Simulation summary

Crystal, Case, Functional, Remark, Result
non-crystalline SiO2 of normal mass density from a bond-switching simulation, "one N2 molecule, at one cell's bottleneck, in a ring of 10 Si and 10 O atoms, centred 2.62 Å from the nearest atom of the undisturbed glass, closest contact N to O 2.61 Å", PBE0-D3(BJ) on r²SCAN+rVV10 geometries, the same calculation in r2SCAN+rVV10 missed its lab check on average over such films; the glass is a bond-switching model, "barrier to permeation (highest point of the easiest path through the glass, relative to the free gas) 0.31 eV; barrier to diffusion (highest point of the easiest path through the glass, relative to the lowest site) 0.61 eV"
porous OSG low-k dielectric (SiCOH) with Si:CH3 = 3:2 (represented by Si27C18O45H54), "one Xe atom, at one cell's bottleneck, centred 2.98 Å from the nearest atom of the undisturbed glass, closest contact Xe to H 3.35 Å", r²SCAN+rVV10, not checked against measurements; the glass is a bond-switching model, "barrier to permeation (highest point of the easiest path through the glass, relative to the free gas) -0.15 eV; barrier to diffusion (highest point of the easiest path through the glass, relative to the lowest site) 0.09 eV; zero-point correction to the barrier to permeation 0.00 eV"